DFT results

crystal, space group, system, theory, result
Sn3Si5, R3m, on the lattice of Ge3Si5, PBEsol, average nearest-neighbor distance 2.307 Å; Sn-site bond length averaged over the 4 nearest neighbours 2.459 Å
Hf₂O₈SiZr, "I-4m2, no. 119", cell parameters taken from Hf₂TiSiO₈, r2SCAN, average nearest-neighbor distance 1.811 Å; Zr-site bond length averaged over the 4 nearest neighbours 1.896 Å
GeSb₂SeTe₃, -, "free-standing 2D crystal, uniaxially strained in-plane by +3.6%, normal to a shortest lattice vector, remaining dimensions unchanged", PBEsol, average nearest-neighbor distance 2.902 Å; thickness d from the bottommost to the topmost atom 10.66 Å; minimum first-shell distance around Se 2.641 Å; distance from selenium to the furthest atom in its first coordination sphere 2.725 Å
Sc4GaN5, I4/mmm, on the lattice of Sc4InN5, PBE, average nearest-neighbor distance 2.245 Å; Ga-site bond length averaged over the 6 nearest neighbours 2.262 Å
AuBr, -, free-standing 2D crystal, PBEsol, average nearest-neighbor distance 2.771 Å; thickness d from the bottommost to the topmost atom 4.280 Å; lattice parameter along the a axis 4.115 Å; Au-site bond length averaged over the 7 nearest neighbours 2.783 Å
CN₂NbZr₂, "Immm, no. 71", cell parameters taken from Ti₂NbCN₂, PBEsol, average nearest-neighbor distance 2.137 Å; Zr-site bond length averaged over the 6 nearest neighbours 2.155 Å
MoAl2, I41/amd, "+2% biaxial strain in the (001) plane, other dimensions held", PBE, average nearest-neighbor distance 2.665 Å; minimum first-shell distance around Mo 2.663 Å; distance from molybdenum to the furthest atom in its first coordination sphere 3.135 Å
MnCoB4, Pmm2, "+2.4% biaxial strain in the (001) plane, other dimensions held", PBEsol, average nearest-neighbor distance 1.896 Å; minimum first-shell distance around Mn 2.036 Å; distance from manganese to the furthest atom in its first coordination sphere 2.129 Å
CdMg₂O₃, "Immm, no. 71", "+3% biaxial strain in (001), no Poisson relaxation", PBEsol, average nearest-neighbor distance 2.157 Å; minimum first-shell distance around Cd 2.290 Å; distance from cadmium to the furthest atom in its first coordination sphere 2.351 Å
MoReS₃Se, -, "free-standing 2D crystal, -0.5% in-plane biaxial strain", PBE, average nearest-neighbor distance 2.417 Å; thickness d from the bottommost to the topmost atom 3.456 Å; minimum first-shell distance around Re 2.374 Å; distance from rhenium to the furthest atom in its first coordination sphere 2.519 Å
As₃Ga₂In, "I-4m2, no. 119", "+1.6% biaxial strain in (001), no Poisson relaxation", PBEsol, average nearest-neighbor distance 2.519 Å; minimum first-shell distance around As 2.495 Å; distance from arsenic to the furthest atom in its first coordination sphere 2.631 Å
ordered Hf₀.₅Zr₀.₅N, "C2/m, no. 12", [100]–[010] shear strain: +2.4%, PBEsol, average nearest-neighbor distance 2.235 Å; minimum first-shell distance around Zr 2.254 Å; distance from zirconium to the furthest atom in its first coordination sphere 2.311 Å